{"formula": "Mg at the Σ = 9 (221)[1-10] symmetric tilt grain boundary in fcc Ir", "case": "substituting for Ir, 4.51 solute atoms per nm²", "xc": "DFT-r2SCAN", "shortest Mg-Ir distance [Å]": 2.64, "shortest Mg-Mg distance [Å]": 2.72, "Bader charge of the Mg solute [e]": 1.63, "expansion normal to the boundary, relative to the clean one [Å]": 0.01}